{"formula": "LaCu2AsN", "sg": "Cmcm", "xc": "r2SCAN", "DOS at the Fermi level [per eV per atom]": 0.31}
{"formula": "GaAg", "sg": "No. 166", "xc": "r2SCAN", "DOS at the Fermi level [per eV per atom]": 0.26}